Crystal	Symmetry	Case	Functional	Remark	Result	measured
SnS	Fm-3m	on the lattice of GeS	r2SCAN	-	average nearest-neighbor distance 2.695 angstrom; mean distance d_avg of the 6 nearest atoms from the Sn site 2.695 angstrom	-
L12 Ni₃Fe	Pm3̄m	under biaxial strain of +2.4% in the (001) plane	EAM (force field)	-	E_strained − E_unstrained 4.954 meV/atom; average of the two in-plane principal stresses (tension taken as positive) 2.593 GPa	-
InAlO₃	R3m	[0001] axis strained by +1.6%, remaining dimensions unchanged	HSE06@PBE	-	calculated energy band gap 3.53 eV	-
AuCu₂Sn	Amm2	-	PET-OMat-S (machine-learned potential)	without LO-TO splitting	top zone-centre optical mode 191 1/cm	-
beta-Si₃N₄	-	uniaxial [0001] strain of -1%	PBEsol	-	mean transverse normal strain 0.187 %	-
FeNbTe4	Pm	-	rev-vdW-DF2	-	average volume per atom 24.5 A^3/atom	-
MoRu	P6̄m2	-	PBEsol	-	average volume per atom 14.3 A^3/atom	-
Co2AgCu3	Pm	-	LDA	-	calculated energy band gap 0.00 eV	-
YZnSn	Imma	-	PBEsol	-	enthalpy of formation -0.48 eV per atom	-
BaSrMn2O6	P-6m2	-2.4% uniaxial strain along [1-100]	r2SCAN	not the ground state	cell length a 5.502 angstrom; c-axis lattice parameter 4.866 angstrom; mass density 5.516 g/cm^3; average nearest-neighbor distance 2.067 angstrom; smallest first-neighbour distance of manganese 1.895 angstrom; longest Mn bond length in the first coordination shell 1.902 angstrom	-
FeBiGaO₄	Imma	-	PBE+U	-	cell length a 6.405 angstrom; b-axis length 6.526 angstrom; c-axis lattice parameter 8.976 angstrom	-
Pt3Fe	P4/mmm	+3.6% biaxial strain in the (001) plane	PBE	-	average DOS within approximately ±0.4 eV of the Fermi level 0.991 states/eV per atom; maximum spin magnetic moment on a single atom 3.318 μ_B; E_strained − E_unstrained 26.11 meV/atom; average of the two in-plane principal stresses (tension taken as positive) 6.976 GPa	unstrained Pt3Fe (Pm-3m): ordered moment 3.3 μB (for Fe)